Simulation summary

DFT (PBE) predicts that epsilon-TaN (space group P-62m, #189) (remark: doubtful: it includes the strain energy of another functional's geometry) has a formation energy from the elements of -1.4 eV/atom. When TaN (phase not stated) is measured, the formation enthalpy is -58.2 kcal/mol, or -1.26 eV/atom (298 K).